According to r2SCAN ΔSCF, an O atom (of a hydroxyl; neighbours In at 2.18 Å (which has 5 O), In at 2.20 Å (5 O), Zn at 2.45 Å (4 O); H at 0.990 Å; 0.99 Å from the defect) at an O vacancy holding two H (charge +2; as one H on metal and a hydroxyl; the missing O was bonded to 2 In and 2 Ga; nearest metals Ga at 1.8 Å, In at 2.0 Å, Ga at 2.4 Å, In at 2.6 Å and In at 3.7 Å) in amorphous InGaZnO4 quenched at 270 K/ps (remark: a learned potential made the glass; without the cell's charged background, about 0.2 eV higher per unit of positive charge) has an O 1s core-level binding energy shift relative to the O average in the defect-free film of 1.45 eV.
At the ωB97M-V//ωB97X-D3(BJ) level, the gas-phase dissociation NBr3⁻ → NBr2⁻ (as loosely held pieces) + Br (remark: not checked against measurements) shows a fragmentation energy at 0 K of 1.24 eV.
According to r2SCAN meta-GGA, an H on metal at an O vacancy holding one H (charge +1) in amorphous In-Ga-Zn oxide (In:Ga:Zn = 1:4:1) (remark: such values missed their lab check, which had only other elements; a learned potential made the glass; some sites include a lasting rearrangement of the glass) has a ²H quadrupole coupling e²qQ/h (C_Q), average magnitude over 6 sites of 0.073 MHz, a magnitude of the ²H NQCC C_Q, lowest of 6 sites of 0.051 MHz, a max. absolute ²H QCC (C_Q, 6 sites) of 0.083 MHz and a ²H C_Q magnitude std. dev. (1σ, 6 sites) of 0.011 MHz.
According to r2SCAN+rVV10, a slab model of the tetragonal Hf0.5Zr0.5O2 (110) surface (P42/nmc, free-standing, 6 cation layers) (orientation referred to a 3.6 Å × 3.6 Å × 5.2 Å cell, cation planes alternately Hf and Zr, peroxide formed by adding 1 O per 26 Å² to each face) (remark: not checked against measurements; it may have no barrier to the lower form; only metastable) has a separation of cation layers 1 and 2 (layer 1 at the face with the higher vacuum level) of 2.566 angstrom, a separation of cation layers 2 and 3 (layer 1 at the face with the higher vacuum level) of 2.564 angstrom, a separation of cation layers 3 and 4 (layer 1 at the face with the higher vacuum level) of 2.540 angstrom, a separation of cation layers 4 and 5 (layer 1 at the face with the higher vacuum level) of 2.569 angstrom and a separation of cation layers 5 and 6 (layer 1 at the face with the higher vacuum level) of 2.567 angstrom.
According to B2GP-PLYP-D3(BJ)//ωB97X-D3(BJ), the gas-phase dissociative ionization e⁻ + MoO(OMe) → MoO + OCH3⁺ (rearranged) + 2 e⁻ (remark: not checked against measurements) has a thermodynamic threshold energy at 0 K of 11.82 eV.
According to rev-vdW-DF2//r2SCAN+rVV10, the reaction Hf(NMe2)4 → HfC8H24N4* (in which the surface's N-Si bond parts; Hf(NMe2)4 = tetrakis(dimethylamido)hafnium) on amorphous Si3N4 with 4.3×10¹⁴ cm⁻² NH2 and 4.3×10¹⁴ cm⁻² NH (1.16 nm² periodic slab model) (remark: not checked against measurements; its edge-sharing tetrahedra may be unusually reactive; one patch of a glass that a learned potential made; other bonds change too; the slab has a lower form) has a reaction energy to the adsorbed products relative to the separated reactants (annealed surface) of -1.85 eV.
According to r2SCAN meta-GGA, AlN (wurtzite), Ca content 4.17% and Ti content 4.17% of cation sites (cell relaxed to zero stress, single Al44Ca2Ti2N48 SQS, lowest-energy polarization inversion path found with no imposed uniformity, 48 f.u.) (remark: not checked against measurements) has an energy barrier for polarization reversal of 77.3 meV per formula unit.
At the r2SCAN+rVV10 level, the reaction Na-O + H2O → Na-OH + H-O of one molecule with one Na-O bond in amorphous Na2Si2O5 network (one representative site: d(Na–O) = 2.2 Å, attacked Na neighbors 6 O, leaving O neighbors 1 Si + 3 Na, ∠Na–O–X = 93°, 103°, 124° from this bond) (remark: this method missed its lab check on reaction energies; a learned potential made the glass; other bonds change too; the search is unsure in glasses with a metal; the attacked bond doesn't fully break) shows a change in Gibbs free energy on reaction at 1 bar per gaseous species and 25 °C of 0.60 eV, a change in Gibbs free energy on reaction at 1 bar per gaseous species and 400 °C of 1.23 eV and a change in Gibbs free energy on reaction at 1 bar per gaseous species and 900 °C of 2.02 eV.